Calculated properties

crystal, symmetry, case, theory, remark, result
α-quartz GeO₂, -, "O-site vacancy (VO), net magnetization 0 μB (q = +2), 1 μB (q = +1)", r²SCAN, one charge is never the lowest (negative U); this method missed its lab check, transition level above valence band (+2/+1) 2.25 eV; transition level below conduction band (+2/+1) 1.97 eV
monoclinic HfO₂, -, "W–H complex (W(Hf)–Hᵢ), M_tot = 2 μ_B at q = -1, M_tot = 1 μ_B at q = -2, metastable state at q = -2", HISS + one-dimensional multiphonon theory with HSE06 coupling, "such values missed their lab check badly, and real capture can be far faster", direct multiphonon capture cross-section at 300 K (electron capture at charge -1) 1.4e-20 cm²
ZrO₂ with an amorphous structure, -, "reaction Zr-O + CH3OH → Zr-OCH3 + H-O of one molecule with one Zr-O bond, site picked for a low product: 2.18 Å bond, attacked Zr coordinated by 6 O, leaving O coordinated by 4 Zr at 100°, 103°, 106° to the bond", PBE0-D3(BJ) on r2SCAN+rVV10 geometries, a learned potential made the glass; the attacked bond doesn't fully break, calculated gap of the cell at Γ (at the transition state) 5.95 eV; calculated gap of the cell at Γ (in the product) 5.75 eV
PH3 adsorbed on α-cristobalite SiO2(101) with 4.9 Cl per nm², -, "coverage 0.61 per nm², intact", HSE06-D3//r2SCAN+rVV10, not checked against measurements, adsorption energy (negative if bound) -0.28 eV
SiC, P63mc, "interstitial He at the Si core of the basal 30° Shockley partial, 4H polytype, Burgers vector 1/3⟨1-100⟩, line along ⟨11-20⟩, glide plane (0001), core structure: glide set, with its core atoms paired along the line, one defect per 12.3 Å of line", r²SCAN, this method missed its lab check in Si, "binding energy to the dislocation (positive if they attract, Fermi level 0.44 eV above the valence band) 0.63 eV; binding energy to the dislocation (positive if they attract, Fermi level 2.44 eV above the valence band) 0.63 eV"
"a single Pb adatom on Si(100)-(2×1), with one H on each dimer atom", -, -, r2SCAN+rVV10, this method missed its lab check on metal adatoms, adsorption energy from the free atom (negative if bound) -1.923 eV
non-crystalline Ga-Zn oxide of metal composition Ga:Zn = 2:1, -, "O atom (bonded to 2 Ga and 1 Zn; 2.91 Å from the defect) at an O vacancy (charge 0; the missing O was bonded to 3 Ga; nearest metals Ga at 1.6 Å, Ga at 1.7 Å, Zn at 3.4 Å, Zn at 3.4 Å and Ga at 3.5 Å)", r²SCAN, not checked against measurements; a learned potential made the glass; includes a lasting rearrangement of the glass; with the core hole its sign may differ, initial-state O 1s binding-energy shift (relative to its element's mean in the defect-free film) 0.00 eV; initial-state O 1s binding-energy shift (relative to the same atom without the defect) -0.05 eV
α-Al₂O₃, R3̄c, "Cl–Ga complex (ClO–GaAl), charge 0, spin 1/2, about C1 symmetry, nucleus: O with 3 Al at 1.81 to 1.93 Å, 2.42 Å from the atom with the most spin", HSE, this charge is never the stable one, net p spin on the atom (in its PAW sphere) 0.021 electrons
asymmetric-dimer Si₀.₅Ge₀.₅(100)-p(2×2) dosed from the pristine state to 9.8 adsorbed H per nm², -, "removal of one surface atom as SiH4(g), simulation cell with a 1.23 nm² cross-section parallel to the surface", RPBE//r2SCAN+rVV10, "not checked against measurements; a rebuilt layer, which a real surface needn't reach; an upper bound; one random arrangement of the alloy", "removal energy (at the easiest site found, with any ligands taken from the surface) 2.04 eV"
La₂Si₂O₇ with an amorphous structure, -, "reaction Si-O + HF → Si-F + H-O of one molecule with one Si-O bond, attack at the Si of one SiO4 unit, 1.66 Å bond taken as typical, leaving O shared by 2 Si with a bridging angle of 118°", rev-vdW-DF2 on r2SCAN+rVV10 geometries, the same calculation in r2SCAN+rVV10 missed its lab check on reaction energies; a learned potential made the glass; other bonds change too; the search is unsure in glasses with a metal; the attacked bond doesn't fully break, "reaction energy (from the free gas and the empty glass, negative if favourable) 0.59 eV"
wurtzite AlN, P63mc, "Li on Al's site next to Li on Al's site, in its lowest form at each charge", r²SCAN, the spin is unsure; the pair may not be bound; its two charges lie on unlike sites or axes; not checked against measurements, transition level above valence band (-1/-2) 0.76 eV; pressure coefficient of the transition level's height above the valence band (-1/-2) -10 meV/GPa; pressure coefficient of the transition level's depth below the conduction band (-1/-2) 52 meV/GPa
MoO₂Br₂ adsorbed on silicon-terminated Mo₃Si(110) after deposition of 17.7 at./nm² of silicon, -, 1.35 nm² of surface per periodic cell, rev-vdW-DF2, this method missed its lab check on clean surfaces; the surface itself rearranges; an adsorbed state may be short-lived; the search may have missed a lower arrangement of the layer, adsorption energy (negative if bound) -2.29 eV
InGaZnO₄ quenched into the amorphous state at 270 K ps⁻¹, -, "O atom (neighbours Ga at 2.01 Å (which has 5 O), In at 2.11 Å (5 O), In at 2.17 Å (6 O); 2.05 Å from the defect) at an O vacancy (charge +2; the missing O was bonded to 3 In and 1 Ga; nearest metals In at 2.0 Å, In at 2.2 Å, Ga at 2.8 Å, In at 2.8 Å and In at 3.5 Å), 1 eV broadening applied, energy calibrant: measured ZnO peak", LAK with a full core hole on r2SCAN geometries, such values missed their lab check; a learned potential made the glass; the structure isn't a minimum in HSE06; includes a lasting rearrangement of the glass, onset of the O K-edge absorption (where the cross-section reaches 0.25 Mb) 530.95 eV; centroid of the O K-edge absorption (over 528 to 548 eV) 538.23 eV; peak energy of the O K-edge absorption (1st of 3 peaks) 532.7 eV; peak energy of the O K-edge absorption (2nd of 3 peaks) 541.6 eV; peak energy of the O K-edge absorption (3rd of 3 peaks) 544.7 eV
first transition state in the aqueous cleavage of the Si-N bond of Si(OSiH3)2(NH2)-NHSiH3 (a cluster model of silicon oxynitride) by HF2⁻ with NH4⁺, -, "3 further explicit waters, etchant at 1 mol/L, its parts already together, associative path; at this point: Si-F forms", B3LYP-D4/C-PCM, -, Si-N distance (bond to the leaving group) 1.690 Å; magnitude of the imaginary frequency 88 cm-1; Si-F distance (forming bond) 2.418 Å; angle between the forming bond and the bond to the leaving group 79 degrees
O vacancy with added H near the interface of Al-doped HfO₂/SiO₂ on Si(001), -, "0.5 Å into the amorphous SiO2 from interface 2, the first interface of SiO2 with HfO2", HISS, one site in one model; the passivant doesn't stay bonded at the defect; includes a wider rearrangement of the stack; the same calculation in HSE06 missed its lab check, transition level above valence band of Si (+1/-1) 0.92 eV
non-polar orthorhombic (Pbcn) Hf0.5Zr0.5O2 with Ca on 3.12% of the cation sites and Ta on 6.25% of the cation sites, -, "stress-free, one quasi-random Zr15Hf14Ta2CaO64 cell", HSE06 on r2SCAN+rVV10 geometries, not checked against measurements, energy relative to the polar Pca21 phase 13.1 meV per formula unit